DFT results

At the r2SCAN level, In2B2AsSb3 [No. 25] shows a ρ of 5.847 g/cm³, an avg. NN distance rNN of 2.423 Å, an a of 4.008 Å, a cell length b of 4.026 Å, a lattice parameter c of 12.17 Å and an avg. NN distance at the B site (4 neighbors) of 2.344 Å.
At the PBEsol+D3 level, trigonal Te [No. 154] (uniaxial [11-20] strain of +0.8%) shows a strain energy Es of 0.331 meV/atom and a tension-positive uniaxial stress of 0.387 GPa.
According to r2SCAN, In3Al5N8 [No. 6] has a total (electronic + ionic) dielectric constant of 9.7.
According to PET-OMat-S (machine-learned potential), cubic perovskite CsCdF3 [No. 221] ((001) biaxial strain, ε = -1%) has a volume per atom of 18.7 Å³/atom.
According to r2SCAN, NaLiPd6 [No. 12] has a volume per atom of 15.0 Å³/atom.
At the WC level, TaNbP4 [No. 8] (uniaxial [100] strain of +3.6%) shows a volume per atom of 16.1 Å³/atom.
According to PBEsol, SnSiGe2 [No. 42] has an a of 4.127 Å, a cell length b of 9.885 Å, a lattice parameter c of 10.27 Å, a ρ of 4.628 g/cm³, an avg. NN distance rNN of 2.459 Å and a shortest bond length from Si to its first coordination sphere of 2.424 Å.
At the EAM (force field) level, Mg7Ta [No. 225] (uniaxial [001] strain of +2%) shows a strain energy Es of 0.892 meV/atom and a tension-positive uniaxial stress of 0.679 GPa.